Calculated properties

Calculations on CuCo2AuO4 (space group #166) (temperature: 300) with Boltzmann equation in r2SCAN+U yield an isotropically averaged lattice contribution to the thermal conductivity at 300 K (DFT+U, r2SCAN functional) of 64.7 W/(m·K), a minimum over directions of the lattice thermal conductivity κl at 300 K from Boltzmann transport using r2SCAN with a Hubbard U correction of 43.22 W/(m·K), a κL,max/κL,min at 300 K from the r²SCAN+U phonon BTE of 1.74, a r2SCAN+U BTE mode-averaged phonon linewidth normalized by frequency at 300 K of 0.67 % and a relative contribution of phonon coherences to the lattice thermal conductivity at 300 K (BTE, r2SCAN+U) of 0.29 %. With Boltzmann equation in r2SCAN+U, we obtain for Mg3VO4 (space group #166) (temperature: 300) (remark: without scattering by spins) an isotropically averaged lattice contribution to the thermal conductivity at 300 K (DFT+U, r2SCAN functional) of 28.5 W/(m·K), a minimum over directions of the lattice thermal conductivity κl at 300 K from Boltzmann transport using r2SCAN with a Hubbard U correction of 20.78 W/(m·K) and a κL,max/κL,min at 300 K from the r²SCAN+U phonon BTE of 1.56. With Boltzmann equation in r2SCAN+U, we obtain for Co3Mn7O11 (space group #4) (temperature: 300) (remark: without scattering by spins) an isotropically averaged lattice contribution to the thermal conductivity at 300 K (DFT+U, r2SCAN functional) of 2.20 W/(m·K), a minimum over directions of the lattice thermal conductivity κl at 300 K from Boltzmann transport using r2SCAN with a Hubbard U correction of 1.76 W/(m·K) and a κL,max/κL,min at 300 K from the r²SCAN+U phonon BTE of 1.63. With Boltzmann equation in r2SCAN+U, we obtain for CuZnVO4 (space group #148) (temperature: 300) an isotropically averaged lattice contribution to the thermal conductivity at 300 K (DFT+U, r2SCAN functional) of 0.88 W/(m·K), a minimum over directions of the lattice thermal conductivity κl at 300 K from Boltzmann transport using r2SCAN with a Hubbard U correction of 0.84 W/(m·K), a κL,max/κL,min at 300 K from the r²SCAN+U phonon BTE of 1.12, a r2SCAN+U BTE mode-averaged phonon linewidth normalized by frequency at 300 K of 6.08 % and a relative contribution of phonon coherences to the lattice thermal conductivity at 300 K (BTE, r2SCAN+U) of 45.08 %. Calculations on Na2PbNiO4 (space group #13) (temperature: 300) with Boltzmann equation in r2SCAN+U (remark: without scattering by spins) yield an isotropically averaged lattice contribution to the thermal conductivity at 300 K (DFT+U, r2SCAN functional) of 4.51 W/(m·K), a minimum over directions of the lattice thermal conductivity κl at 300 K from Boltzmann transport using r2SCAN with a Hubbard U correction of 3.41 W/(m·K) and a κL,max/κL,min at 300 K from the r²SCAN+U phonon BTE of 1.65. Calculations on TbBiV2W2O12 (space group P21) (temperature: 300) with Boltzmann equation in r2SCAN+U (remark: without scattering by spins) yield an isotropically averaged lattice contribution to the thermal conductivity at 300 K (DFT+U, r2SCAN functional) of 3.09 W/(m·K), a minimum over directions of the lattice thermal conductivity κl at 300 K from Boltzmann transport using r2SCAN with a Hubbard U correction of 2.46 W/(m·K) and a κL,max/κL,min at 300 K from the r²SCAN+U phonon BTE of 1.59.